Computed values

We ran r2SCAN+rVV10 on dicobalt hexacarbonyl tert-butylacetylene adsorbed on bare β-Si3N4(0001) (non-dissociative adsorption, θ = 0.67 nm⁻²) (remark: partly dissociated, with a bond stretched by over 18%; the surface is metastable, as it has a lower form; at best metastable, as a reacted form is lower in r2SCAN+rVV10; a bond of the surface opens) and found that its largest change in carbon-oxygen bond length on adsorption is 0.193 Å and its largest change in Co-Co bond length on adsorption is 0.156 Å.